Simulation summary

tetragonal CaLa2Rh2 [P4/mbm]; DFT (r2SCAN); ħω_p: 2.22 eV; √⟨v_F²⟩: 3.09 ×10⁵ m/s; ρλ: 34.9 ×10⁻¹⁶ Ω m²; ħω_p,min: 2.14 eV; largest principal plasma frequency: 2.38 eV; electrical resistivity times electron mean free path (ρ·λ) for transport along the best axis: 27.6 ×10⁻¹⁶ Ω m²
rhombohedral Y8As3Te4Se [R-3m]; r2SCAN+rVV10; ħω_p: 3.31 eV; √⟨v_F²⟩: 5.56 ×10⁵ m/s; ρλ: 26.8 ×10⁻¹⁶ Ω m²; ħω_p,min: 2.52 eV; largest principal plasma frequency: 3.65 eV; electrical resistivity times electron mean free path (ρ·λ) for transport along the best axis: 22.6 ×10⁻¹⁶ Ω m²
Sc2Pd4GaAl [P4/mmm]; DFT (r2SCAN); ħω_p: 5.67 eV; √⟨v_F²⟩: 6.45 ×10⁵ m/s; ρλ: 10.0 ×10⁻¹⁶ Ω m²; ħω_p,min: 5.59 eV; largest principal plasma frequency: 5.72 eV; electrical resistivity times electron mean free path (ρ·λ) for transport along the best axis: 9.95 ×10⁻¹⁶ Ω m²
NbVPt2 [P4/mmm]; DFT (r2SCAN); ħω_p: 5.82 eV; √⟨v_F²⟩: 6.06 ×10⁵ m/s; ρλ: 9.26 ×10⁻¹⁶ Ω m²; ħω_p,min: 5.80 eV; largest principal plasma frequency: 5.83 eV; electrical resistivity times electron mean free path (ρ·λ) for transport along the best axis: 8.88 ×10⁻¹⁶ Ω m²
hexagonal ScZrZn6 [P-6m2]; DFT (r2SCAN); ħω_p: 3.97 eV; √⟨v_F²⟩: 5.34 ×10⁵ m/s; ρλ: 18.5 ×10⁻¹⁶ Ω m²; ħω_p,min: 3.90 eV; largest principal plasma frequency: 4.12 eV; electrical resistivity times electron mean free path (ρ·λ) for transport along the best axis: 15.2 ×10⁻¹⁶ Ω m²
monoclinic Ca3In2Ge4 [C2/m]; DFT (r2SCAN); ħω_p: 1.55 eV; √⟨v_F²⟩: 4.28 ×10⁵ m/s; ρλ: 96.8 ×10⁻¹⁶ Ω m²; ħω_p,min: 0.65 eV; largest principal plasma frequency: 2.27 eV; electrical resistivity times electron mean free path (ρ·λ) for transport along the best axis: 52.4 ×10⁻¹⁶ Ω m²
orthorhombic La3Pd4Si4 [Immm]; DFT (r2SCAN); ħω_p: 3.47 eV; √⟨v_F²⟩: 3.70 ×10⁵ m/s; ρλ: 17.0 ×10⁻¹⁶ Ω m²; ħω_p,min: 2.70 eV; largest principal plasma frequency: 3.96 eV; electrical resistivity times electron mean free path (ρ·λ) for transport along the best axis: 12.9 ×10⁻¹⁶ Ω m²
tetragonal Sr2Pt4Bi3Sb [P-4m2]; r2SCAN+rVV10; ħω_p: 3.72 eV; √⟨v_F²⟩: 5.01 ×10⁵ m/s; ρλ: 21.0 ×10⁻¹⁶ Ω m²; ħω_p,min: 2.04 eV; largest principal plasma frequency: 4.33 eV; electrical resistivity times electron mean free path (ρ·λ) for transport along the best axis: 15.8 ×10⁻¹⁶ Ω m²
tetragonal Hf4CoNi [I422]; DFT (r2SCAN); ħω_p: 2.38 eV; √⟨v_F²⟩: 2.57 ×10⁵ m/s; ρλ: 24.1 ×10⁻¹⁶ Ω m²; ħω_p,min: 2.28 eV; largest principal plasma frequency: 2.56 eV; electrical resistivity times electron mean free path (ρ·λ) for transport along the best axis: 20.3 ×10⁻¹⁶ Ω m²
tetragonal Sr5Ag4In [P4/mmm]; DFT (r2SCAN); ħω_p: 4.51 eV; √⟨v_F²⟩: 5.98 ×10⁵ m/s; ρλ: 16.3 ×10⁻¹⁶ Ω m²; ħω_p,min: 3.59 eV; largest principal plasma frequency: 4.90 eV; electrical resistivity times electron mean free path (ρ·λ) for transport along the best axis: 13.4 ×10⁻¹⁶ Ω m²
Y5AuSn3 [P63/mcm]; DFT (r2SCAN); ħω_p: 2.22 eV; √⟨v_F²⟩: 2.71 ×10⁵ m/s; ρλ: 30.5 ×10⁻¹⁶ Ω m²; ħω_p,min: 1.67 eV; largest principal plasma frequency: 3.04 eV; electrical resistivity times electron mean free path (ρ·λ) for transport along the best axis: 17.2 ×10⁻¹⁶ Ω m²
tetragonal VPd9Zn2 [P4/mmm]; DFT (r2SCAN); ħω_p: 3.35 eV; √⟨v_F²⟩: 2.76 ×10⁵ m/s; ρλ: 14.1 ×10⁻¹⁶ Ω m²; ħω_p,min: 1.99 eV; largest principal plasma frequency: 3.85 eV; electrical resistivity times electron mean free path (ρ·λ) for transport along the best axis: 11.1 ×10⁻¹⁶ Ω m²
CaW3O9 [P21/m]; r2SCAN+U; ħω_p: 2.30 eV; √⟨v_F²⟩: 4.92 ×10⁵ m/s; ρλ: 51.6 ×10⁻¹⁶ Ω m²; ħω_p,min: 0.62 eV; largest principal plasma frequency: 3.70 eV; electrical resistivity times electron mean free path (ρ·λ) for transport along the best axis: 23.4 ×10⁻¹⁶ Ω m²
FeMo2Te4 [P1]; r2SCAN+rVV10; ħω_p: 0.71 eV; √⟨v_F²⟩: 1.95 ×10⁵ m/s; ρλ: 207 ×10⁻¹⁶ Ω m²; ħω_p,min: 0.61 eV; largest principal plasma frequency: 0.85 eV; electrical resistivity times electron mean free path (ρ·λ) for transport along the best axis: 158 ×10⁻¹⁶ Ω m²
Ti4CAs2N [P-3m1]; DFT (r2SCAN); ħω_p: 3.34 eV; √⟨v_F²⟩: 3.33 ×10⁵ m/s; ρλ: 15.4 ×10⁻¹⁶ Ω m²; ħω_p,min: 3.31 eV; largest principal plasma frequency: 3.36 eV; electrical resistivity times electron mean free path (ρ·λ) for transport along the best axis: 14.8 ×10⁻¹⁶ Ω m²
orthorhombic Hf2CuGe4 [Cmcm]; DFT (r2SCAN); ħω_p: 3.67 eV; √⟨v_F²⟩: 5.88 ×10⁵ m/s; ρλ: 22.9 ×10⁻¹⁶ Ω m²; ħω_p,min: 2.37 eV; largest principal plasma frequency: 4.29 eV; electrical resistivity times electron mean free path (ρ·λ) for transport along the best axis: 17.3 ×10⁻¹⁶ Ω m²